Simulation summary

Calculations on Au2As2SeS (space group Pc, No. 7) with LDA (remark: doubtful: it includes the strain energy of another functional's geometry) yield a mixing energy relative to AuAsS and AuAsSe in the Pca21 structure of 2.791 meV atom⁻¹.
Calculations on Au4As4Se3S (space group P1, No. 1) with SevenNet-l3i5 (machine-learned potential) (remark: doubtful: it includes the strain energy of another functional's geometry) yield a mixing energy relative to AuAsS and AuAsSe in the Pca21 structure of -2.426 meV atom⁻¹.